{"formula": "disilicon dinitride oxide", "sg": "Cmc21, #36", "case": "B_Si–O_N pair, charge -1, spin 1/2, about C1 symmetry, nucleus: Si with 1 O at 1.61 Å and 3 N at 1.73 to 1.74 Å, 2.74 Å from the atom with the most spin", "xc": "r2SCAN on HSE06 geometries", "remark": "this charge is never the stable one", "integrated spin magnetization in the atom's Voronoi volume [electrons]": 0.003}
{"formula": "HZO", "sg": "Pc, #7", "case": "Ga_Hf–Ti_Hf pair, polar orthorhombic phase, Hf and Zr in alternate (001) planes, charge 0, spin 1/2, about C1 symmetry, nucleus: Ti with 7 O at 1.85 to 2.38 Å, part of the defect, 1.85 Å from the atom with the most spin", "xc": "DD-PBE0 on HSE06 geometries", "remark": "not checked against measurements; a lower, rearranged state exists; the sign means little, as η is near 1", "nuclear quadrupole coupling constant CQ of ⁴⁷Ti [MHz]": -41.4}
{"formula": "hydroxylated monoclinic ZrO2(-111) surface (4.5 bridging OH/nm²)", "case": "surface Zr atom (bonded to 6 O; 1.4 Å below the adsorbate-free surface's top heavy atom) beside intact adsorbed NH3, at a coverage of 0.75/nm²", "xc": "HSE06 ΔSCF on r2SCAN+rVV10 geometries", "remark": "its lab check passed, but had no case like this; its calibration, in a metal, may not carry over; a bond of the surface opens; less sure for a transition metal in a compound", "Zr 3d5/2 binding energy (referenced to the vacuum level of the adsorbate-free surface, calibrated to one measured line) [eV]": 186.51}
{"formula": "shorted FeCAP made of (001)-oriented Pca21 Hf0.5Zr0.5O2 and (111)-oriented, nitrogen-terminated TiN electrodes", "case": "abrupt monodomain MFM stack, ordered alloy of 8 cation layers, rs-TiN strained to the ferroelectric's lattice, P with respect to cubic fluorite", "xc": "PBEsol on r2SCAN+rVV10 geometries", "remark": "not checked against measurements; an electrode reconstructed", "electric field across the film thickness (negative when opposing the polarisation) [MV/cm]": 8.3}
{"formula": "short-circuited Ru(0001)/HfO2(111)/Ru(0001) capacitor with a polar Pca2_1 film", "case": "6 cation planes thick, hcp Ru strained to fit the film, abrupt single-domain model, polarization counted from cubic fluorite, with 1/2 F added for each outermost cation at its top interface, polarized toward the top interface, at the interface that the polarization points away from", "xc": "r2SCAN+rVV10", "remark": "not checked against measurements", "area-normalised count of contacts from film oxygen to electrode ruthenium [per nm²]": 11.1, "d_min(O_film–Ru_electrode) [Å]": 1.98, "interatomic distance averaged over O(film)···Ru(electrode) contacts [Å]": 2.21, "area-normalised count of contacts from film hafnium to electrode ruthenium [per nm²]": 33.4, "d_min(Hf_film–Ru_electrode) [Å]": 2.98, "interatomic distance averaged over Hf(film)···Ru(electrode) contacts [Å]": 3.44}
{"formula": "(100)-oriented freestanding β-Ga2O3 (C2/m) film 6 cation layers thick", "case": "1 substitutional Sc on Ga sites per 35 Å² cell, first cation layer, no adsorbates, 2×1 in-plane supercell, hkl relative to a 12.2 Å × 3.0 Å × 5.8 Å cell", "xc": "r2SCAN+rVV10", "remark": "not checked against measurements", "solution energy (taking up bixbyite Sc2O3 and giving off β-Ga2O3) [eV per Sc]": 0.104, "dopant-induced shift in the vacuum-level step ΔE_vac (dopant side minus far side) [eV]": -0.31}
{"formula": "bare α-quartz SiO2(0001), closed by siloxane bridges", "case": "one impact of a neutral 50 eV Ar atom, incident along the normal, on a line that passes 1.66 Å from O at the top and 1.59 Å from O 0.2 Å below the top, slab at 0 K, depths below the host's highest atom, negative above it", "xc": "r2SCAN molecular dynamics", "remark": "one trajectory, not a mean", "depth of the projectile at t = 0.8 fs [Å]": -2.87, "depth of the projectile at t = 5 fs [Å]": -2.22, "depth of the projectile at t = 9.2 fs [Å]": -1.57, "depth of the projectile at t = 13.5 fs [Å]": -0.92, "depth of the projectile at t = 18.2 fs [Å]": -0.28, "depth of the projectile at t = 23.3 fs [Å]": 0.36}
{"formula": "an N vacancy near the interface of SiO2 on the polar faces of GaN", "case": "0.7 Å into the GaN from interface 2, the N face, (000-1), of GaN against SiO2, total charge +1, reaction: among the atoms of the N vacancy + H2, a step that breaks Ga-H and Si-H and forms Ga-H and Si-H", "xc": "HISS", "remark": "one path at one site in one model; a more direct path may be much lower; not checked against measurements", "Ea,fwd [eV]": 0.94}
{"formula": "amorphous InZnO_x (In/Zn = 1/1)", "case": "Zn atom (neighbours O at 1.90, 1.94, 2.03 and 2.18 Å; nearest metal In at 2.77 Å; 2.93 Å from the defect) at interstitial H (charge +1; as a hydroxyl; nearest metals Zn at 2.5 Å, Zn at 2.5 Å, Zn at 2.5 Å, In at 2.7 Å and In at 2.8 Å)", "xc": "HSE06 on r2SCAN geometries", "remark": "such values missed their lab check; a learned potential made the glass; includes a lasting rearrangement of the glass", "QCC C_Q for Zn-67 [MHz]": 32.8, "quadrupole asymmetry parameter η": 0.73}
{"formula": "amorphous InZnO_x (In/Zn = 1/3)", "case": "Zn atom (bonded to 4 O; 3.90 Å from the defect) (the lower in shift of 2 such) at an O vacancy with one H 3.5 Å away (charge -1; as H on metal; the missing O was bonded to 1 In and 3 Zn; the metals nearest to the vacant site are Zn at 1.5 Å, Zn at 2.0 Å, Zn at 2.1 Å, In at 2.1 Å and In at 3.5 Å)", "xc": "r2SCAN meta-GGA", "remark": "not checked against measurements; a learned potential made the glass; it may ionize in a larger cell; metals trap two of the electrons, and in HSE06 such forms are almost never as stable as charge +1; without the cell's charged background, about 0.2 eV higher per unit of positive charge; with the core hole its sign may differ", "initial-state Zn 1s binding energy relative to the average for zinc in the defect-free film [eV]": -0.26, "Zn 1s binding energy shift in the initial-state approximation, relative to the same atom without the defect [eV]": -0.06}
{"formula": "β-phase Si3N4 (10-10) surface functionalized with NH2 at 4.5 groups/nm² and NH at 4.5 groups/nm²", "case": "etch step (*N)3Si(NH2) + HCl(g) → (*N)3SiCl + NH3(g) (HCl replacing NH2), 1.32 nm² surface cell", "xc": "r2SCAN+rVV10", "zero-point energy correction to the reaction energy from separated reactants to separated products [eV]": 0.05}
{"formula": "Ta2AlC (tantalum aluminum carbide)", "sg": "P63/mmc, #194", "case": "Re_Al", "xc": "optB86b-vdW on r2SCAN geometries", "remark": "not checked against measurements", "solution energy of Re relative to bulk Re and bulk Al [eV]": 1.27}